## Nb$_{4}$InC$_{2}$O [P$\bar{6}$m2], $\mathrm{V_{In}}^{0}$, cell size N$_{atoms}$ = 32
r2SCAN results
mean density of states in a window of roughly ±0.4 eV centred on E$_{F}$: 0.381 states/eV per atom

## zirconium titanium tantalum nitride ZrTi$_{2}$TaN$_{4}$ [P2/m], $\mathrm{Sb_{Ta}}$, 1 in every 4 substituted
PBEsol results
mean density of states in a window of roughly ±0.4 eV centred on E$_{F}$: 0.389 states/eV per atom

## yttrium platinum aluminum silicide Y$_{3}$PtAl$_{3}$Si$_{2}$ [P$\bar{6}$2m]
PBEsol results
mean density of states in a window of roughly ±0.4 eV centred on E$_{F}$: 0.375 states/eV per atom

## Ba2SrFe3O9 [P-3m1]
LDA results
mean density of states in a window of roughly ±0.4 eV centred on E$_{F}$: 0.271 states/eV per atom
spin polarization ratio near the Fermi energy: -27.15 %
largest single-site spin moment (m$_{max}$): 2.804 μB

## magnesium indium nitride Mg$_{2}$InN [R$\bar{3}$m], $\mathrm{V_{Mg}}^{0}$, cell size N$_{atoms}$ = 28
r2SCAN results
remark: doubtful
mean density of states in a window of roughly ±0.4 eV centred on E$_{F}$: 0.232 states/eV per atom

## delta′-niobium nitride, $\mathrm{Ti_{Nb}}$, 1 in every 18 substituted
OFR2 results
mean density of states in a window of roughly ±0.4 eV centred on E$_{F}$: 0.247 states/eV per atom

## LaPdGaN [P4/nmm]
PBEsol results
mean density of states in a window of roughly ±0.4 eV centred on E$_{F}$: 0.346 states/eV per atom

## palladium boride Pd$_{2}$B [Pnnm], $\mathrm{Bi_{Pd}}$, 1 in every 16 substituted
PBEsol results
mean density of states in a window of roughly ±0.4 eV centred on E$_{F}$: 0.259 states/eV per atom

## barium gold silicide BaAu$_{3}$Si [C2/m], $\mathrm{V_{Au}}^{0}$ (8-fold site), cell size N$_{atoms}$ = 30
HSE06 results
mean density of states in a window of roughly ±0.4 eV centred on E$_{F}$: 0.324 states/eV per atom

## Au4Cu [I4/mmm], In substituting for Au (next to 8 Au and 4 Cu), 1 in 20
LDA results
remark: doubtful: the k-mesh, or the interpolation on it, may be too coarse
mean density of states in a window of roughly ±0.4 eV centred on E$_{F}$: 0.264 states/eV per atom

## intermetallic LaZnIn [P6$_{3}$mc], $\mathrm{Ag_{Zn}}$, 1 in every 8 substituted
HSE06 results
mean density of states in a window of roughly ±0.4 eV centred on E$_{F}$: 0.429 states/eV per atom

## titanium germanide Ti$_{5}$Ge$_{3}$ [Fmmm], $\mathrm{V_{Ti}}^{0}$ (11-fold site), cell size N$_{atoms}$ = 32
r2SCAN+D3(BJ)-ATM results
mean density of states in a window of roughly ±0.4 eV centred on E$_{F}$: 0.974 states/eV per atom

## barium palladium gold antimonide Ba$_{2}$Pd$_{4}$AuSb$_{3}$ [P$\bar{4}$m2], $\mathrm{V_{Pd}}^{0}$ (site 2 of 3), cell size N$_{atoms}$ = 30
HSE06 results
mean density of states in a window of roughly ±0.4 eV centred on E$_{F}$: 0.412 states/eV per atom

## Sn$_{2}$SSe$_{2}$Te [Imm2], $\mathrm{In_{Sn}}$ (next to 1 S, 3 Se and 2 Te), 1 in every 12 substituted
PBEsol results
mean density of states in a window of roughly ±0.4 eV centred on E$_{F}$: 0.219 states/eV per atom

## Zr$_{5}$NbBC$_{4}$ [C2/m]
r2SCAN results
mean density of states in a window of roughly ±0.4 eV centred on E$_{F}$: 0.306 states/eV per atom
excess enthalpy over a mechanical mixture of C2/m Zr$_{5}$NbC$_{5}$ and C2/m Zr$_{5}$NbB$_{5}$: -26.06 meV atom⁻¹

## intermetallic Mg$_{2}$Pd$_{3}$Sn [C2/m]
vdW-DF-cx results
mean density of states in a window of roughly ±0.4 eV centred on E$_{F}$: 0.364 states/eV per atom